Simulation summary

At the hybrid DFT (HSE06) level, HfS2 [P-3m1] shows a calculated least direct gap of 2.87 eV.

According to Boltzmann equation in r²SCAN, InCdPS [R3m, no. 160] has a share of the lattice thermal conductivity that is tunnelling between modes at 300 K by the Boltzmann equation in r2SCAN of 0.00 %, a ratio of the best direction's lattice thermal conductivity to the worst's at 300 K by the Boltzmann equation in r2SCAN of 1.07, a lattice thermal conductivity in its worst direction at 300 K by the Boltzmann equation in r2SCAN of 17.74 W/(m K), a mean width of the phonons, as a share of their frequency, at 300 K by the Boltzmann equation in r2SCAN of 0.60 % and a mean lattice thermal conductivity in r2SCAN at 300 K of 18.5 W/(m K).

At the DFT (r2SCAN) level, AlAgSiTe4(100) surface [I-4, no. 82] shows a surface energy of 0.49 J/m².

At the r²SCANh level, Be2MgTe3 [Cc, no. 9] (remark: without LO-TO splitting) shows a highest zone-center phonon frequency of 458 cm⁻¹.

At the DFT (r2SCAN) level, PdNiGe [P4/nmm, no. 129] shows a shear modulus of 58 GPa and a Young's modulus of 157 GPa.

According to Boltzmann equation in the hybrid HSE06, with La's mass set to 45, pyrochlore lanthanum hafnium oxide (temperature: 300, grain: 20, mass of: La, mass: 45.0) has a mean lattice thermal conductivity in grains of 20 nm at 300 K by the Boltzmann equation in HSE06, with one element's mass changed of 1.80 W/(m K).

At the DFT (r2SCAN) level, Pt2YSi(101) surface [Pnma, no. 62] shows a surface energy of 1.44 J/m².

At the DFT (r2SCAN) level, AlGd3O6 [P-1, no. 2] shows a largest atomic moment of 6.85 μB, a magnetisation of 0.00 T and a lead of parallel spins over the best other order of -4 meV per magnetic atom.

At the r²SCAN+rVV10 level, ZnMnGa4S8 [P-4] shows a shear modulus of 29 GPa and a Young's modulus of 72 GPa.

At the PBE0 level, aluminum arsenite [R-3, no. 148] shows a net magnetic moment of 0.00 μB per atom.

At the DFT (r2SCAN) level, PtThSi [P-6m2, no. 187] shows a formation energy of -1.25 eV per atom.

At the hybrid DFT (HSE06) level, ordered Mg0.875Cd0.0625Zn0.0625O [I4/mmm, no. 139] shows a net magnetic moment of 0.00 μB per atom.